Simulation summary

With HSE06, we obtain for LuBO3 [C2/c] a computed band gap of 7.41 eV.